| Compound | Symmetry | System | Functional | Remark | Result |
|---|---|---|---|---|---|
| Y₂Ga₂AlN₅ (yttrium gallium aluminum nitride) | R3m, no. 160 | - | r2SCAN+rVV10 | doubtful: it includes the strain energy of another functional's geometry | ΔE_f -1.07 eV/atom |
| intermetallic Co₂NiAl₃ | C2/m, no. 12 | - | PET-OMat-S (machine-learned potential) | - | compression modulus 152 GPa |
| A15 Nb3Si | Pm-3n | +3% biaxial strain in the (001) plane | MS2 | - | electronic density of states near the Fermi level (within about 0.2 eV) 1.234 states/eV per atom |
| ordered LiIn₀.₅Ga₀.₅Se₂ | I-4, no. 82 | - | r2SCAN | - | unit-cell edge length a 5.930 Å; c-axis lattice parameter 11.29 Å; calculated density 4.301 g/cm3; mean nearest-neighbor separation 2.472 Å; smallest first-neighbour distance of indium 2.598 Å; longest In bond length in the first coordination shell 2.598 Å |
| ScCuSe₂ (scandium copper selenide) | P-3m1, no. 164 | - | vdW-DF3-opt2 | - | V/N 19.0 A^3/atom |
| La₃GaC (lanthanum gallium carbide) | Pm-3m, no. 221 | - | r2SCAN | - | ΔE_f -0.40 eV/atom |
| LiAgS | F-43m | - | r2SCAN | - | frequency of the lowest Γ-point optical mode (negative values denote imaginary frequencies) 138.4 cm-1 |
| intermetallic HfTi₂Fe₃Al₆ | Imm2, no. 44 | - | PBEsol0 | - | calculated direct band gap 1.720 eV |
| ThLiNTe | R-3m, no. 166 | - | r2SCAN+D4 | - | V/N 21.4 A^3/atom |
| ordered Mg₀.₆Zn₀.₄Se | C2/m, no. 12 | - | r2SCAN | - | calculated density 5.012 g/cm3; mean nearest-neighbor separation 2.681 Å; unit-cell edge length a 12.69 Å; unit cell dimension b 3.827 Å; c-axis lattice parameter 9.375 Å; β (conventional cell) 119.4 degrees |
| ordered MgPb₂Se₂.₅Te₀.₅ | P3m1, no. 156 | - | PBEsol | without LO-TO splitting | maximum zone-center phonon frequency (no LO-TO splitting) 271 cm-1 |
| MgY3GaSi | I4/mmm | - | PBEsol | - | ΔE_f -0.44 eV/atom |
| ordered LaYP₀.₅Sb₀.₅Bi | P2/m, no. 10 | (100) in-plane biaxial strain of -1.2% | r2SCAN | - | longest La bond length in the first coordination shell 3.257 Å; ε_zz (z normal to the (100) plane) 1.102 % |
| ordered Mg₀.₂₅Cd₀.₅Zn₀.₂₅S | P-42m, no. 111 | - | PBEsol | - | V/N 22.7 A^3/atom |
| Ir3Cu | P4/mmm | - | HSE06 | - | second-order elastic constant C13 216.1 GPa; second-order elastic constant C33 361.7 GPa; second-order elastic constant C44 187.1 GPa; polycrystalline Poisson's ratio ν (Hill average) 0.263; speed of sound (longitudinal, polycrystalline) 5.138 km/s; transverse acoustic velocity v_T in polycrystalline form 2.915 km/s |
| AsSAt | P2₁/m, no. 11 | - | PET-MAD-S 1.6 (machine-learned potential) | doubtful: it relaxed to a cell whose proportions differ from the given one's by over 8% | V/N 33.6 A^3/atom |